- yttrium niobate (P2/c, #13), (010) face, thickness t = 5.4 Å: PBEsol ionisation energy 7.05 eV
- Zn2VO4 (C2/m, #12), (100) face, thickness t = 5.1 Å: HSE06 ionisation energy 6.33 eV
- Ga2SnI6 (R3, #146), 2D slab, N = 4 layers: r2SCAN+D3(BJ) ionisation energy 5.83 eV
- In2Ti2O7 (C2/m), (110) surface, 5.2 Å film: r2SCAN ionisation energy 7.39 eV
- CdZnTe2 (Pmc21, #26), (110) face, thickness t = 3.8 Å: HSE06 ionisation energy 5.88 eV
- Y2LuScO6 (P21/c, #14), (010) face, thickness t = 5.5 Å: HISS ionisation energy 7.07 eV
- Sc2PBi (R-3m), (11-20) surface, 3.8 Å film: HSE06 (remark: doubtful: this k-mesh is coarse for a metal) ionisation energy 4.92 eV
- Cu2ZnSiS3Se (Cm), (010) surface, 3.7 Å film: PBEsol ionisation energy 5.65 eV
- antimony trisulfide (P21/c, #14), 2D slab, N = 2 layers: LDA ionisation energy 5.78 eV
- LuVO3 perovskite, (100) face, thickness t = 8.3 Å: r2SCAN ionisation energy 3.74 eV
- BaPdO3 (P63mc), (11-20) surface, 5.7 Å film: HISS ionisation energy 6.48 eV
- Rb4GaI5 (I4, #79), (100) face, thickness t = 5.6 Å: WC ionisation energy 4.98 eV
- Fr2KYBr6 (Fm-3m, #225), (110) face, thickness t = 16.5 Å: HSE06 ionisation energy 7.01 eV
- InAl2NP2 (Imm2, #44), (100) face, thickness t = 7.5 Å: PBEsol ionisation energy 5.62 eV
- SnGeSSe3 (Cm, #8), 2D slab, N = 2 layers: vdW-DF2 (remark: doubtful) ionisation energy 5.94 eV
- BeAg2SnS4 (I-4, #82), (100) face, thickness t = 14.1 Å: HISS ionisation energy 6.38 eV
- Ga2AlP2Sb (Cm, #8), (010) face, thickness t = 8.0 Å: r2SCAN ionisation energy 5.40 eV
- LiCrBr4 (P2/m, #10), 2D slab, N = 3 layers: r2SCAN+rVV10 ionisation energy 6.72 eV
- GaAl4As4Sb (I-4m2, #119), (100) face, thickness t = 8.2 Å: HSE06 ionisation energy 5.40 eV
- lead(IV) sulfide, slab model of the (010) surface, ~10 Å thick: LDA ionisation energy 4.47 eV
- CuNiSbS3 (P212121), (010) surface, 11.1 Å film: vdW-DF2 ionisation energy 5.51 eV
- Pt3Se4Te2, sheet: HSE06 (remark: doubtful) ionisation energy 5.34 eV
- Ga3Al2As3Sb2 (Cm, #8), (010) face, thickness t = 6.2 Å: HSE06 ionisation energy 5.35 eV
- Pb3Sn2S3Se2 (I4mm, #107), (110) face, thickness t = 11.8 Å: PBEsol ionisation energy 4.23 eV
- LiAuS2 (C2/m, #12), (100) face, thickness t = 13.4 Å: BLYP ionisation energy 5.72 eV
- In2TeSe (Cm, #8), 2D slab, 1-layer slab: rVV10 (remark: doubtful) ionisation energy 5.47 eV
- Pb3CdSSe3, neutral Pb-on-Cd antisite in a sheet, 32-atom cell: HISS (remark: doubtful) ionisation energy 5.08 eV
- Sr4CaO5 (I4/m, #87), (110) face, thickness t = 11.3 Å: PBEsol ionisation energy 3.44 eV
- LiFeO3 (Pnna, #52), (100) face, thickness t = 7.1 Å: r2SCAN+rVV10 (remark: not the ground state) ionisation energy 7.07 eV
- Cd5S2Se3 (Imm2, #44), (100) face, thickness t = 4.2 Å: r2SCAN ionisation energy 6.08 eV
- Cd3Zn2S2Se3 (R3m, #160), (11-20) face, thickness t = 8.2 Å: PBEsol ionisation energy 5.83 eV
- RbLi2InCl6 (R-3, #148), (11-20) face, thickness t = 9.6 Å: HSEsol+SOC ionisation energy 8.28 eV